Simulation summary

Task: estimate the HSE06 result for LuSc2N3 in Immm (+2.4% uniaxial strain along [001]).
Answer: computed smallest direct gap 1.729 eV